Calculated properties

Task: estimate the DFT-HSE06 result for Ta3Ca2Na2O10 (space group I4/mmm, no. 139) (structure optimized with r2SCAN).
Answer: areal ballistic conductance for transport normal to the (001) plane 0.0006130 ×10¹⁵ S/m², areal ballistic conductance for transport normal to the (100) plane 0.188 ×10¹⁵ S/m², areal ballistic conductance for transport normal to the (110) plane 0.193 ×10¹⁵ S/m², areal ballistic conductance for transport normal to the (101) plane 0.186 ×10¹⁵ S/m² and areal ballistic conductance for transport normal to the (111) plane 0.192 ×10¹⁵ S/m²

Q: What does LAK give for L12 Ir3Ti (remark: not checked against measurements)?
A: The areal ballistic conductance for transport normal to the (001) plane is 0.917 ×10¹⁵ S/m², the areal ballistic conductance for transport normal to the (110) plane is 0.871 ×10¹⁵ S/m², the areal ballistic conductance for transport normal to the (111) plane is 0.886 ×10¹⁵ S/m² and the direction-averaged specific Sharvin conductance is 0.891 ×10¹⁵ S/m².

Q: What does DFT-r2SCAN give for Os3MgB4 (space group Cmcm, no. 63) (geometry optimized at the r²SCAN level, axis convention a < c < b)?
A: The areal ballistic conductance for transport normal to the (001) plane is 0.575 ×10¹⁵ S/m², the areal ballistic conductance for transport normal to the (100) plane is 0.444 ×10¹⁵ S/m², the areal ballistic conductance for transport normal to the (010) plane is 0.198 ×10¹⁵ S/m², the areal ballistic conductance for transport normal to the (110) plane is 0.431 ×10¹⁵ S/m², the areal ballistic conductance for transport normal to the (101) plane is 0.458 ×10¹⁵ S/m² and the areal ballistic conductance for transport normal to the (011) plane is 0.480 ×10¹⁵ S/m².

Task: estimate the DFT-PBEsol result for Pd3In (space group Pm-3m) (remark: not checked against measurements).
Answer: areal ballistic conductance for transport normal to the (001) plane 0.771 ×10¹⁵ S/m², areal ballistic conductance for transport normal to the (110) plane 0.796 ×10¹⁵ S/m², areal ballistic conductance for transport normal to the (111) plane 0.801 ×10¹⁵ S/m² and direction-averaged specific Sharvin conductance 0.788 ×10¹⁵ S/m²

Q: What does DFT-HSE06 give for HfNiP (space group Pnma) (r2SCAN structure, axes b < a < c)?
A: The areal ballistic conductance for transport normal to the (001) plane is 0.305 ×10¹⁵ S/m², the areal ballistic conductance for transport normal to the (100) plane is 0.401 ×10¹⁵ S/m², the areal ballistic conductance for transport normal to the (010) plane is 0.286 ×10¹⁵ S/m², the areal ballistic conductance for transport normal to the (110) plane is 0.316 ×10¹⁵ S/m², the areal ballistic conductance for transport normal to the (101) plane is 0.374 ×10¹⁵ S/m² and the areal ballistic conductance for transport normal to the (011) plane is 0.294 ×10¹⁵ S/m².

Q: What does DFT-HSE06 give for CaPtGe (space group Pnma) (r2SCAN structure, axes b < a < c)?
A: The areal ballistic conductance for transport normal to the (001) plane is 0.398 ×10¹⁵ S/m², the areal ballistic conductance for transport normal to the (100) plane is 0.316 ×10¹⁵ S/m², the areal ballistic conductance for transport normal to the (010) plane is 0.486 ×10¹⁵ S/m², the areal ballistic conductance for transport normal to the (110) plane is 0.450 ×10¹⁵ S/m², the areal ballistic conductance for transport normal to the (101) plane is 0.398 ×10¹⁵ S/m² and the areal ballistic conductance for transport normal to the (011) plane is 0.482 ×10¹⁵ S/m².

Q: What does DFT-PBEsol give for In2RhLi (space group Fm-3m, no. 225) (remark: not checked against measurements)?
A: The areal ballistic conductance for transport normal to the (001) plane is 0.815 ×10¹⁵ S/m², the areal ballistic conductance for transport normal to the (110) plane is 0.779 ×10¹⁵ S/m², the areal ballistic conductance for transport normal to the (111) plane is 0.811 ×10¹⁵ S/m² and the direction-averaged specific Sharvin conductance is 0.801 ×10¹⁵ S/m².

Q: What does r2SCAN + spin-orbit coupling give for CrB-type niobium monoboride (at the r2SCAN equilibrium geometry, lattice constants ordered c < a < b)?
A: The areal ballistic conductance for transport normal to the (001) plane is 0.562 ×10¹⁵ S/m², the areal ballistic conductance for transport normal to the (100) plane is 0.441 ×10¹⁵ S/m², the areal ballistic conductance for transport normal to the (010) plane is 0.552 ×10¹⁵ S/m², the areal ballistic conductance for transport normal to the (110) plane is 0.457 ×10¹⁵ S/m², the areal ballistic conductance for transport normal to the (101) plane is 0.492 ×10¹⁵ S/m² and the areal ballistic conductance for transport normal to the (011) plane is 0.562 ×10¹⁵ S/m².

Task: estimate the TASK result for hexagonal rhodium monoboride (remark: not checked against measurements).
Answer: areal ballistic conductance for transport normal to the (0001) plane 0.480 ×10¹⁵ S/m², areal ballistic conductance for transport normal to the (10-10) plane 0.355 ×10¹⁵ S/m², areal ballistic conductance for transport normal to the (11-20) plane 0.363 ×10¹⁵ S/m², areal ballistic conductance for transport normal to the (10-11) plane 0.417 ×10¹⁵ S/m² and direction-averaged specific Sharvin conductance 0.410 ×10¹⁵ S/m²

Q: What does DFT-r2SCAN give for rock-salt zirconium carbide (structure optimized with r2SCAN)?
A: The areal ballistic conductance for transport normal to the (001) plane is 0.219 ×10¹⁵ S/m², the areal ballistic conductance for transport normal to the (110) plane is 0.231 ×10¹⁵ S/m² and the areal ballistic conductance for transport normal to the (111) plane is 0.241 ×10¹⁵ S/m².

Task: estimate the LAK result for CrB-type NiZr (geometry optimized at the r²SCAN level, axis convention a < c < b) (remark: the lattice has imaginary phonons at 295 K in one or more functionals).
Answer: areal ballistic conductance for transport normal to the (001) plane 0.395 ×10¹⁵ S/m², areal ballistic conductance for transport normal to the (100) plane 0.548 ×10¹⁵ S/m², areal ballistic conductance for transport normal to the (010) plane 0.432 ×10¹⁵ S/m², areal ballistic conductance for transport normal to the (110) plane 0.541 ×10¹⁵ S/m², areal ballistic conductance for transport normal to the (101) plane 0.518 ×10¹⁵ S/m² and areal ballistic conductance for transport normal to the (011) plane 0.398 ×10¹⁵ S/m²

Q: What does r2SCAN + spin-orbit coupling give for ZnPt5P (space group P4/mmm, no. 123) (structure optimized with r2SCAN)?
A: The areal ballistic conductance for transport normal to the (001) plane is 0.410 ×10¹⁵ S/m², the areal ballistic conductance for transport normal to the (100) plane is 0.467 ×10¹⁵ S/m², the areal ballistic conductance for transport normal to the (110) plane is 0.474 ×10¹⁵ S/m², the areal ballistic conductance for transport normal to the (101) plane is 0.461 ×10¹⁵ S/m² and the areal ballistic conductance for transport normal to the (111) plane is 0.472 ×10¹⁵ S/m².